{"formula": "gaseous Mn(CF3)(CO)5", "case": "name: pentacarbonyl(trifluoromethyl)manganese", "xc": "PBE0-D3(BJ)//ωB97X-D3(BJ)", "remark": "not checked against measurements", "AEA to a weakly bound anionic complex of fragments [eV]": 1.17, "VDE (anion optimizes to a loose complex of fragments) [eV]": 3.06}
{"formula": "4H-silicon carbide", "sg": "No. 186", "case": "O interstitial next to a S atom occupying a C lattice site, 4H polytype, charge +1, spin 1/2, on the quasi-cubic site of C, about C1 symmetry, nucleus: C with 4 Si at 1.87 to 1.89 Å, 2.75 Å from the atom with the most spin", "xc": "HSE06", "remark": "this charge is never the stable one", "isotropic ¹³C hyperfine coupling constant [MHz]": 23.5, "dipolar part of the ¹³C hyperfine interaction, (A∥ − A_iso)/2 [MHz]": 4.45, "N↑ − N↓ in the atom's Voronoi cell [electrons]": 0.042, "Ns↑ − Ns↓ in the atom's PAW sphere [electrons]": 0.004, "p-orbital spin population in the atom's PAW sphere [electrons]": 0.022}